Simulation summary

rhombohedral C3PN3 [R3m, No. 160]; r2SCAN+D4; mass per unit volume 1.11 g/cc; formation energy ΔE_cp relative to the most competing phases 840 meV atom⁻¹
monoclinic TiS2 [P2_1/m, No. 11]; PBE; formation enthalpy -1.19 eV/atom; vs experimental value: TiS2 (hexagonal, P-3m1): formation enthalpy = -407.1 kJ/mol (298 K)
orthorhombic EuPdZn [Pnma, No. 62]; r2SCAN; magnetization M 2.37 μB per atom
hexagonal GdCl3; r2SCAN; magnetization M 1.75 μB per atom; vs experimental value: saturation moment per atom = 1.75 μB
monoclinic CsTlAl2O4 [C2, No. 5]; r2SCAN; magnetization M 0.00 μB per atom
CaCN2 [I4/mcm]; derived from r2SCAN and from AFQMC on cohesion (with the RPA's size correction); volume-normalised AFQMC cohesive energy 0.466 eV/Å³
laitakarite (Bi4Se3) [R-3m]; PBE; mass per unit volume 7.99 g/cc; formation energy ΔE_cp relative to the most competing phases 7 meV atom⁻¹; cohesion energy 2.84 eV/atom; N(E_F) 0.086 per eV per atom
CsMnVSe4 [I-4]; r2SCAN; cell volume per atom 31.7 Å³ per atom
K13Fe4O17 [I-4]; r2SCAN+U; maximum local magnetic moment 2.33 Bohr magnetons; μ_0M 0.00 T; E(lowest non-FM order) − E(FM) -2 meV per magnetic atom
t-BaSnF4; r2SCAN+rVV10; mass per unit volume 5.49 g/cc; formation energy ΔE_cp relative to the most competing phases -40 meV atom⁻¹; cohesion energy 4.93 eV/atom; vs experimental value: density = 5.15 g/cm³ (tetragonal, X-ray density)
rhombohedral RbLuS2 [R-3m, No. 166]; r2SCAN; ΔE for S(s) release 4.21 eV/atom; mass fraction released as S in the first step 19.8 %
cubic Na3AlF6 [Fm-3m, No. 225]; r2SCAN; calculated smallest direct gap 7.05 eV